First-principles data

HfZrSe4(100) slab (I-4m2), 7.9 Å film
functional: PBE
remark: doubtful: the cell's symmetry or starting geometry may have kept it from a lower structure
EA: 5.0 eV

Ta4SeS (P4mm)
functional: PBEsol
density of states N(E) averaged over approximately EF ± 0.4 eV: 0.528 states/eV per atom

Co3NiAl4 (Im-3m)
functional: PET-OMat-S (machine-learned potential)
arithmetic mean of the Voigt and Reuss shear moduli: 79.04 GPa
VRH Young's modulus: 205.2 GPa
CoAl–NiAl mixing energy (Pm-3m endmembers as reference): 11.24 meV per atom
νH: 0.298
aggregate compressional wave velocity VP: 6.723 km/s
aggregate shear-wave velocity VS: 3.605 km/s

Sc2F3Br3 (R3), nanosheet, 1 layer
functional: LDA
remark: doubtful
EA: 3.7 eV

RbAsO3 (Pm-3m)
functional: MACE-MPA-0 (machine-learned potential)
bulk modulus K: 101 GPa

fcc Ba
functional: WC
density of states N(E) averaged over approximately EF ± 0.2 eV: 1.673 states/eV per atom
⟨vF⟩: 2.343 10⁵ m/s

PdNi2 (P-3m1)
functional: PET-OMat-S (machine-learned potential)
formation energy: 0.1 eV atom⁻¹

Zn6S5Se (P3m1), point defect Cl_{S} (site 3 of 5), 1 in 20
functional: PBEsol
a: 3.838 Å
⟨d⟩ from the doped site to its 4 NNs: 2.512 Å